First-principles data

Ti4MnBi2 (space group I4/mcm) / r²SCAN / shear modulus of elasticity 54 GPa / tensile modulus 133 GPa